Simulation summary

With r2SCAN, we obtain for Ca4SiP4 (P-43n) a calculated density of 2.49 g cm⁻³, an energy relative to the most stable decomposition products of -43 meV/atom and a cohesive energy of 4.18 eV per atom.
With r2SCAN, we obtain for Y₄Ti₃O₁₂ (yttrium titanium oxide) (R-3, #148) a calculated density of 5.35 g cm⁻³, an energy relative to the most stable decomposition products of 57 meV/atom and a cohesive energy of 7.04 eV per atom.